- Al4GaInP2Sb4 (space group Cm, no. 8): vdW-DF-cx (remark: doubtful) average electron effective mass 0.19 m0
- Y4Hf2ZrO12 (space group P1): GGA-PBEsol (remark: doubtful) average electron effective mass 1.81 m0
- KGeF2Cl (space group P21/m): LDA (remark: doubtful) average electron effective mass 2.84 m0
- Cs4CuBr3 (space group Cmmm): HSE06 average electron effective mass 0.60 m0
- P8Si3SnZn4 (space group C2, no. 5): HSE06 average electron effective mass 0.37 m0
- LiNaRb2Te2 (space group P-4m2, no. 115): GGA-PBEsol average electron effective mass 0.22 m0
- CdMg2HgS3Se (space group Amm2): r²SCAN average electron effective mass 0.19 m0
- Ga3InSSe3 (space group Pm, no. 6), two-dimensional structure, 2 layers: rVV10 average electron effective mass 0.15 m0
- Pt2S2Se4Zr (space group Cm, no. 8), two-dimensional structure, 2 layers: r2SCAN+D3(BJ) average electron effective mass 0.61 m0
- Ba4CaF10 (space group I4/m, no. 87): HISS+SOC average electron effective mass 0.53 m0
- Al2Ga2InP5 (space group Cm, no. 8): GGA-PBEsol (remark: doubtful) average electron effective mass 0.35 m0
- Bi3Cs3S3SeTe2 (space group Cm, no. 8): r2SCAN+rVV10 average electron effective mass 0.20 m0
- HfSe2I2 (space group P-1): rev-vdW-DF2 (remark: doubtful) average electron effective mass 1.25 m0
- PS4Sc (space group P-1, no. 2), two-dimensional structure, 1 layer: GLLB-SC average electron effective mass 1.05 m0
- Ca2HfO6Pb (space group P21/c, no. 14): r²SCAN average electron effective mass 0.57 m0
- AlGe2InO8Sr (space group P3, no. 143): rev-vdW-DF2 average electron effective mass 0.42 m0